MoRe6Co (No. 187), +3% biaxial (11-20) strain at constant perpendicular cell length
functional: DFT-PBEsol
average nearest-neighbor distance ⟨dNN⟩: 2.694 Å
shortest Mo–neighbor distance in the first coordination shell: 2.724 Å
longest Mo–neighbour distance in the first coordination sphere: 2.797 Å

Sn2GeSi3N8 (Pm)
functional: PET-OMat-S (machine-learned potential)
lowest optical phonon frequency at Γ (imaginary shown as negative): 86.53 cm^-1

GeBiInTe4, sheet, +1% biaxial strain in its plane
functional: PBE0
computed smallest direct gap: 1.707 eV

AuAgSn8 (No. 21), (001) in-plane biaxial strain of +1.5%
functional: DFT-PBEsol
volume: 25 Å3/atom

Ta2PSbS2 (Cm)
functional: MS2
remark: doubtful: it includes the strain energy of another functional's geometry
ΔHf: -0.6 eV per atom

lead dichloride (PbCl2), 2D sheet, under an in-plane biaxial strain of +1.5%
functional: DFT-PBE
lowest optical phonon frequency at Γ (imaginary shown as negative): 70.39 cm^-1

CrTaC2 (No. 123)
functional: r²SCAN+rVV10
net magnetization: 0.6 μ_B/atom

PbZnSSe (No. 123), at 6 GPa
functional: DFT-r2SCAN
volume: 21 Å3/atom

TiRuO4 (No. 113), (100) in-plane biaxial strain of +0.5%
functional: MACE-MPA-0 (machine-learned potential)
E(ε) − E(0): 0.290 meV/atom
average of the two in-plane principal stresses (tension taken as positive): 0.858 GPa

IrCoCu4Al6 (P2/m), at 4 GPa
functional: DFT-PBE
electronic density of states near the Fermi level (within about 0.4 eV): 0.344 states/eV per atom

ZrMoN2 (No. 166), (0001) in-plane biaxial strain of +1.5%
functional: RPBE
computed band-gap energy: 0.0 eV

BaSrAu10 (P6/mmm), +1.6% uniaxial strain along [0001], other dimensions held
functional: DFT-PBEsol
electronic density of states near the Fermi level (within about 0.4 eV): 0.357 states/eV per atom